Within r²SCAN+rVV10, the band of the N-H stretch of hydrogen-bonded NH2 bonded to two Si (the lower in wavenumber of 2 such; one mode per cell) at the reacting site after the step N-H* + MoCl5 → N-MoCl4* + HCl on NH2/NH-terminated β-Si3N4(0001) (6.0 NH2 nm⁻², 6.0 NH nm⁻²) (supercell cross-section 1.5 nm²) (remark: the product may have lower forms) is found to have a mean bond distance of the stretching bonds of 1.051 Å, an interatomic force constant along the bond axis, from the Cartesian Hessian of 28.2 eV/Å² and a hydrogen-bonding distance r(H···N) of 1.95 Å. Co_4 on the (101) surface of α-cristobalite SiO2 bearing 4.9 F atoms per nm² (minimum-energy configuration found, non-reacted with the surface) was studied in r²SCAN+rVV10 (remark: this method missed its lab check; rests on an intact structure that is metastable against reacting with the surface), where its E_b/n relative to isolated adatoms (positive = attractive) equals 1.86 eV, its adatom detachment energy (one atom, final state an isolated adatom) equals 2.81 eV, its per-atom atomization energy of the supported cluster, to free atoms and the bare surface equals 2.14 eV and its E_frag (2 + 2 atoms, fragments adsorbed) equals 2.81 eV. Ir in an interstitial position (Ir_i) in alpha-alumina [R-3c] (total magnetization (μB): 0 for q = +3, 1 for q = +2, metastable minimum for q = +2) was studied in DD-r²SCAN (remark: the same atoms are lower as another defect; such values missed their lab check), where its full width at half maximum of the emission band at 0 K for electron capture at charge +3 equals 0.85 eV and its free-to-bound emission linewidth at 0 K (hole capture in charge state +2) equals 0.83 eV. the reaction Mo(C2H5)Cl3* → Mo(C2H4)Cl3* + H* on Mo(110) was studied in harmonic transition-state theory on RPBE//rev-vdW-DF2 (remark: a bond is so stretched that an adsorbate may be little more than its pieces), where its log10 of the forward rate constant in s⁻¹ at 200 °C equals 5.5, its log10 of the forward rate constant in s⁻¹ at 300 °C equals 6.8 and its log10 of the forward rate constant in s⁻¹ at 400 °C equals 7.7. H2O2 adsorbed on a free monolayer of MoS2 (coverage 0.72 per nm², intact) was studied in rev-vdW-DF2//r²SCAN+rVV10 (remark: not checked against measurements), where its E_ad (negative values indicate attraction to the surface) equals -0.20 eV. Within ωB97M(2)//PBE0-D3(BJ), the gas-phase reaction Te(NEt2)2 + NH3 → Te(NH2)(NEt2) + HNEt2 (remark: not checked against measurements; the barrier from the reactants' complex may be much higher) is found to have an apparent enthalpy barrier of the single step at 298 K, relative to infinitely separated reactants of 77.2 kJ mol⁻¹. Within HSE06, Mn on W's site in free-standing monolayer 2H-WSe2 (remark: such sites, shapes and spins missed their lab check) is found to have a d(Mn–Se) to the nearest neighbour at q = +1 of 2.48 Å, a Bader charge on Mn (q = +1) of 0.96 e, a d(Mn–Se) to the nearest neighbour at q = 0 of 2.47 Å, a Bader charge on Mn (q = 0) of 1.04 e, a d(Mn–Se) to the nearest neighbour at q = -1 of 2.46 Å and a Bader charge on Mn (q = -1) of 1.06 e. A C atom (in C2H5; bonded to 2 H and C, and to Si of the surface) of reacted C2H4 (turned into C2H5 (with H from the slab, on Si)) on Si0.5Ge0.5(100)-(2×1), with one H on each dimer atom (coverage 0.82 per nm²) was studied in r²SCAN ΔSCF on r²SCAN+rVV10 geometries (remark: not checked against measurements; one random arrangement of the alloy; other products may be lower), where its ΔE_B(C 1s) relative to C coordinated by 2 H and one C in C2H4 gas equals -2.06 eV, its ΔBE_initial-state(C 1s) vs. C bonded to 2 H and C in C2H4(g) equals 0.30 eV and its relaxation contribution to the C 1s chemical shift, referenced to carbon bonded to 2 H and one C in the free C2H4 molecule equals -2.36 eV. the fcc Al Σ5(210)[001] symmetric tilt grain boundary with substitutional Cd (uniaxial tensile strain along the GB normal at 0 K with fixed transverse dimensions, one cadmium atom per 0.18 nm² of GB, bicrystal of 32 sites, 4.0 Å wide at its narrowest, 15 Å between GBs) was studied in r2SCAN (remark: not checked against measurements), where its relative change in ideal tensile strength, (σ_max − σ_max(clean GB))/σ_max(clean GB) equals -26.1 %. A Sn substitutional on In (SnIn) in ZnInGaO4 (indium gallium zinc oxide) [R3m] (ordered approximant, net defect charge +1 e, 1×10²⁶ defects/m³, e-ph scattering omitted) was studied in r²SCAN + T-matrix and Boltzmann transport (remark: this method missed its lab check on dopants that give free carriers; the defect's scattering is probably a little low; the real, disordered material conducts heat much less well), where its avg. phonon-defect scattering rate (ΔIFC only, f = 0.5 THz) equals 0.0028 ns⁻¹, its avg. phonon-defect scattering rate (ΔIFC only, f = 1 THz) equals 0.038 ns⁻¹, its avg. phonon-defect scattering rate (ΔIFC only, f = 1.5 THz) equals 0.16 ns⁻¹, its avg. phonon-defect scattering rate (ΔIFC only, f = 2 THz) equals 0.46 ns⁻¹, its avg. phonon-defect scattering rate (ΔIFC only, f = 3 THz) equals 28 ns⁻¹ and its avg. phonon-defect scattering rate (ΔIFC only, f = 4 THz) equals 9.7 ns⁻¹. B migration by the vacancy mechanism in cubic Sc2O3 [Ia-3] (path: the lowest for long-range travel, on Sc's site, paired with a vacancy of Sc, charge -3) was studied in HSE06 (remark: a rival form or path lies close; not checked against measurements), where its lowest principal value of the elastic dipole difference, saddle point minus orientation-averaged ground state (positive = expansive) equals -9.2 eV, its middle eigenvalue of ΔP = P_saddle − ⟨P_ground state⟩, with ⟨ ⟩ the average over orientations (positive for lattice expansion) equals -2.6 eV and its largest principal value of the saddle-point elastic dipole tensor relative to the orientationally averaged ground-state dipole tensor (positive for lattice expansion) equals 11.1 eV. the gas-phase Mo(CO)5 + SiH2Cl2 → MoH(SiHCl2)(CO)5 oxidative addition transition state (along the singlet reaction coordinate) was studied in ωB97X-V, where its absolute value of the imaginary frequency equals 32 cm-1 and its total Hirshfeld charge of the reactant 1 fragment equals 0.13 e.